{"compound": "O vacancy with 2 N in place of 2 O beside it near the interface of amorphous HfO2 on amorphous In2O3", "system": "z = 0.6 Å into amorphous In2O3, with z = 0 at interface 1", "method": "r²SCAN", "remark": "one site in one model; one charge is only metastable; the glass itself may hold the carrier; the defect moves or rebonds away from this site; a nearby site is lower; a lower state of another sort isn't counted; includes a wider rearrangement of the stack; an unsure charge correction; the same calculation in HSE06 missed its lab check", "(+4/+3) charge transition level above the a-In2O3 VBM [eV]": -0.18}